Simulation summary

According to LAK on r²SCAN geometries, an O atom (bonded to 3 In and 1 Zn; 3.61 Å from the defect) at interstitial H (charge +1; as a hydroxyl; nearest metals In at 2.6 Å, Zn at 2.7 Å, In at 2.8 Å, Ga at 3.0 Å and In at 3.1 Å) in amorphous InGaZnO4 of low density (5.53 g/cm³) (remark: such values missed their lab check; a learned potential made the glass) has a quadrupole coupling C_Q of ¹⁷O of 2.54 MHz.
At the ωB97M-V/SMD//B3LYP-D4 with no outer waters level, [VO(O2)2(H2O)]⁻(aq) (roughly pentagonal pyramidal, singlet, ligand bound by 4 O; ligand, in any protonation state: peroxide) shows a HOMO energy of -8.949 eV, a LUMO energy (may be a diffuse state) of 0.736 eV, a continuum solvation energy of -332.5 kJ/mol and a dipole moment (about the center of mass) of 9.15 D.
According to r²SCAN+rVV10, a free-standing (011) film of 8 cation layers cut from monoclinic (P21/c) ZrO2 (with 4 H2O taken up on each face per 38 Å² cell) (remark: not checked against measurements) has an energy relative to the bulk monoclinic (P21/c) phase and free H2O at 0 K of -155.5 meV per cation.
At the hybrid DFT (HSE06) level, single C adatom on a freestanding 1T-SnS2 monolayer (remark: a further charge may be stable) shows a most stable charge with Fermi level in mid gap of 1 e, a highest stable charge of 2 e and a lowest stable charge of 0.00 e.
At the ωB97M-V//ωB97X-D3(BJ) level, the gas-phase dissociative electron attachment e⁻ + AlMe2(OtBu) → AlMe(OtBu) + CH3⁻ (remark: not checked against measurements) shows a thermochemical threshold energy at 0 K of 3.58 eV.
According to ωB97M-V//ωB97X-D3(BJ), the gas-phase dissociation TiCl2(NMe2)⁻ → TiCl(NMe2)⁻ + Cl (remark: not checked against measurements; a ground state's spin is unsure) has a dissociation energy at 0 K of 5.33 eV.
According to r²SCAN+rVV10//PBE0-D3(BJ), the gas-phase reaction AlH2(CH2CHCH2) → AlH(CH2CHCH2) + H (remark: not checked against measurements) has a reaction enthalpy at 298 K of 320.3 kJ/mol.
At the r²SCAN on HSE06 geometries level, a defect pair of interstitial O and interstitial O (O_i–O_i) in alpha-quartz silicon dioxide (q = +1, S = 1/2, approximately C2 symmetry) shows a net spin on all the O atoms of 0.99 electrons and a net spin on all the Si atoms of 0.01 electrons.